OH-terminated α-cristobalite SiO2(101), 4.9 single SiOH/nm², reaction O-InMe2* + O3 → O-InMe(CH2-OOOH)* (oxidant's insertion; following O-H* + InMe3 → O-InMe2* + CH4; the grafted In is bonded to one O and one OH of the surface), 1.63 nm² cell by transition-state theory on r²SCAN+rVV10 (remark: not checked against measurements; one determinant describes ozone poorly) -> log10(rate/s⁻¹) per free site from the gas at 1 Torr, 100 °C -0.3, log10(rate/s⁻¹) per free site from the gas at 1 Torr, 200 °C 0.2, log10(rate/s⁻¹) per free site from the gas at 1 Torr, 300 °C 0.6, log10(rate/s⁻¹) per free site from the gas at 1 Torr, 400 °C 0.9
H-covered Si(111) with one adatom bound to each topmost Si, etch step (*Si)GeHCl2 + HF(g) → *SiH + GeHCl2F(g) (HF breaking the last Ge-Si back bond), 1.15 nm² cell by transition-state theory on rev-vdW-DF2//r²SCAN+rVV10 (remark: r2SCAN+rVV10 missed its lab check on barriers) -> log10(r/s⁻¹) for barrier crossing per vacant site from the gas at 1 Torr and 25 °C -24.7, log10(r/s⁻¹) for barrier crossing per vacant site from the gas at 1 Torr and 250 °C -12.9, log10(r/s⁻¹) for barrier crossing per vacant site from the gas at 1 Torr and 600 °C -6.5, log10 of the forward rate constant (s⁻¹) at 25 °C, starting from the adsorbed reactant -19.5, log10 of the forward rate constant (s⁻¹) at 250 °C, starting from the adsorbed reactant -6.2